Computed values

According to r²SCAN, rubidium silver bromide (RbAgBr$_2$) (space group P4/nmm) has a formation energy of -1.3 eV/atom.
According to DFT-LDA, HfRhNiCu intermetallic (space group Pmmm) (+1.6% biaxial strain parallel to (001), zero out-of-plane strain) has a density of states within about 0.2 eV of the Fermi level of 0.287 states/eV per atom, a mean Fermi velocity of 2.975 10⁵ m/s, an energy relative to the unstrained cell of 9.816 meV/atom and a mean in-plane stress, positive in tension of 7.375 GPa.
At the GFN1-xTB (tight binding) level, GeSi2 (space group I-4m2) shows a calculated smallest direct gap of 0.560 eV.
According to r2SCAN+D3(BJ), SrCaMgPAs (space group Cmc2$_1$) has a static dielectric constant of 14.